DFT results

According to DFT (PBEsol), scheelite-type strontium molybdate (space group No. 88) has a frequency of the lowest Γ-point optical mode (negative values denote imaginary frequencies) of 90.49 cm^-1, a one-third of the trace of the high-frequency dielectric tensor of 3.746, a polarization-averaged long-wavelength refractive index of 1.935 and a birefringence (n$_e$ − n$_o$) of 0.008. In experiments on it, the refractive index is 1.94 (scheelite, single crystal).
At the WC level, CdPt (space group No. 123) shows a theoretical band-gap energy of 0.00 eV.